Simulation summary

With M06-SX, we obtain for Ta3NbCo4Si4 [P-43m] (remark: doubtful) a harmonic average of the effective mass of holes over crystal directions of 0.675 m_e. Calculations on Zr2Ta2Au [I4/mmm] with HSE06 (remark: doubtful: it includes the strain energy of another functional's geometry) yield a formation energy of -0.21 eV atom⁻¹.